gas-phase dissociation Rh(MeCp)(C2H4) → Rh(MeCp) + C2H4 / ωB97M-V//ωB97X-D3(BJ) (remark: not checked against measurements) / dissociation energy at 0 K 1.77 eV
overall reaction Mo(C6H6)2 (g) + 6H2 (g) → Mo (s) + 6C2H4 (g) / optB88-vdW//rev-vdW-DF2 (remark: this method missed its lab check, putting depositions too far uphill) / reaction energy (electronic) -0.26 eV / ΔG at 200 °C with each gas at 1 bar 0.01 eV / ΔG at 300 °C with each gas at 1 bar -0.10 eV / ΔG at 400 °C with each gas at 1 bar -0.19 eV